Calculated properties

Compound & Symmetry & Method & Remark & Assured complexity factor of the holes in HSE06 & Assured density-of-states mass of the holes in HSE06 [mₑ] & Complexity factor of the electrons in HSE06 & Electron mass in HSE06, in the lightest direction [mₑ] & Electron mass in HSE06, in the heaviest direction [mₑ] & Least vertical distance from the electrons' band to the next, near its edge, in HSE06 [eV] \\
\hline
Ra$_{2}$PrInSe$_{5}$ & Cmc2$_{1}$, #36 & HSE & without spin-orbit coupling & 1.5 & 1.09 & 1 & 0.17 & 0.46 & 0.67 \\